Simulation summary

According to ensemble Monte Carlo (on r2SCAN's valleys corrected by HSE06, with an input set by hand), YBiO3 (yttrium bismuth oxide) (P4/nmm, #129) (bands: hse06, direction: fastest, kelvin: 300, field: 300, length: 50, alpha: 0.56) (remark: with an input chosen by hand, with imaginary phonons left out) has a drift velocity of electrons at 300 kV/cm of 2.01 10⁷ cm/s, a mean energy of electrons at 300 kV/cm of 0.182 eV, a mean velocity of electrons over their first 50 nm at 300 kV/cm of 1.95 10⁷ cm/s and an electron mobility along the field by Monte Carlo of 230 cm²/(V s).